With r²SCAN, we obtain for Fe5CaAs3 [No. 11] a largest atomic moment of 3.15 μB, a magnetisation of 0.31 T, a size of the spin polarisation at Fermi level of 15 % and a lead of parallel spins over the best other order of -56 meV per magnetic atom.
Calculations on Al5Mn4 [No. 12] with r²SCAN yield a largest atomic moment of 3.16 μB, a magnetisation of 0.00 T, a size of the spin polarisation at Fermi level of 0.00 % and a lead of parallel spins over the best other order of -59 meV per magnetic atom.
With r²SCAN, we obtain for Zn6Fe [No. 225] a largest atomic moment of 2.32 μB, a magnetisation of 0.00 T, a size of the spin polarisation at Fermi level of 0.00 % and a lead of parallel spins over the best other order of -10 meV per magnetic atom.
With r²SCAN, we obtain for Zr6Rh7Al16 [Fm-3m] a largest atomic moment of 0.17 μB, a magnetisation of 0.06 T, a size of the spin polarisation at Fermi level of 9 % and a lead of parallel spins over the best other order of 5 meV per magnetic atom.
With r²SCAN, we obtain for MgMnN2 [R-3m] a largest atomic moment of 2.57 μB, a magnetisation of 0.00 T and a lead of parallel spins over the best other order of -39 meV per magnetic atom.
With r²SCAN, we obtain for Sc3Co8Sn [P3m1] a largest atomic moment of 1.83 μB, a magnetisation of 0.79 T, a size of the spin polarisation at Fermi level of 67 % and a lead of parallel spins over the best other order of 31.9 meV per magnetic atom.
With r²SCAN, we obtain for RhCoMn2As2 [No. 6] a largest atomic moment of 3.91 μB, a magnetisation of 0.92 T, a size of the spin polarisation at Fermi level of 17 % and a lead of parallel spins over the best other order of 8 meV per magnetic atom.
With r²SCAN, we obtain for τ-Co23B6 a largest atomic moment of 2.23 μB, a magnetisation of 1.444 T, a size of the spin polarisation at Fermi level of 54 % and a lead of parallel spins over the best other order of 23 meV per magnetic atom.
With r²SCAN, we obtain for V4SiTe4S4 [No. 216] (remark: the magnetic order is undecided) a largest atomic moment of 1.38 μB and a magnetisation of 0.00 T.
With r²SCAN, we obtain for Fe7Ge [P4/mmm] a largest atomic moment of 2.87 μB, a magnetisation of 2.21 T, a size of the spin polarisation at Fermi level of 45 % and a lead of parallel spins over the best other order of 7 meV per magnetic atom.
Calculations on MoO5P [No. 9] with r2SCAN+U yield a largest atomic moment of 0.43 μB, a magnetisation of 0.00 T and a lead of parallel spins over the best other order of -6 meV per magnetic atom.
With r²SCAN, we obtain for cubic perovskite CrSrO3 [No. 221] a largest atomic moment of 1.59 μB, a magnetisation of 0.00 T, a size of the spin polarisation at Fermi level of 0.00 % and a lead of parallel spins over the best other order of -79 meV per magnetic atom. As measured, CrSrO3 (tetragonal perovskite, P4/mmm) has an ordered moment of 0.8 μB (for Cr, minority tetragonal phase).